Calculated properties

Crystal; Space group; System; Theory; Result
Ba10(PO4)6S; P-3; (01-12) surface, ending in BaO (out of Ba3O) over O, O (out of PO3), half a plane of Ba, PO2 (out of PO3), 2 Ba (out of Ba3O) and Ba, from the bulk band edges; DFT-HSE06; E_vac − E_CBM 0.31 eV
InGaZnO4; P2/m, monoclinic; Li-F pair (LiZn–FO), modeled as an ordered alloy; DFT-HSE06; "pairing energy for Fermi level at the valence band maximum (> 0 is attractive) 0.10 eV; pairing energy for Fermi level in the middle of the gap (> 0 is attractive) 0.67 eV; pairing energy for Fermi level at the conduction band minimum (> 0 is attractive) 0.67 eV; pairing energy for neutral defects (> 0 is attractive) 3.05 eV"
(011) Gd2Zn(SO4)2(TeO3)2 surface; P-1, triclinic; top layer O, then half a plane of S2O2, O, O and Gd; DFT-r2SCAN; out-of-plane displacement of outer oxygen atoms (positive away from the slab centre) -0.17 Å
AlN; -; Mg-Be pair (MgAl–BeAl); PBE0; "pairing energy for (Be_Al–Mg_Al)^0 from Be_Al^0 + Mg_Al^0 (> 0 is attractive) 0.17 eV; pairing energy for (Be_Al–Mg_Al)^1- from Be_Al^0 + Mg_Al^1- (> 0 is attractive) 0.08 eV; pairing energy for (Be_Al–Mg_Al)^2- from Be_Al^1- + Mg_Al^1- (> 0 is attractive) -0.55 eV"